one-OH-one-H-per-dimer Si(100)-(2×1) with all OH on the same side of the row, etch step (*Si)2(*SiH)Si(OH) + HCl(g) → (*Si)2(*SiH)SiCl + H2O(g) (HCl replacing OH), 1.18 nm² surface cell
functional: transition-state theory on RPBE//r2SCAN+rVV10
remark: r2SCAN+rVV10 missed its lab check on barriers
log10 of the rate of crossing the barrier in s⁻¹ (from the gas at 1 Torr, per free site, 25 °C): -9.6
log10 of the rate of crossing the barrier in s⁻¹ (from the gas at 1 Torr, per free site, 250 °C): -4.6
log10 of the rate of crossing the barrier in s⁻¹ (from the gas at 1 Torr, per free site, 600 °C): -1.9
log10 of the rate constant of crossing the barrier in s⁻¹ (from the adsorbed state, 25 °C): -1.3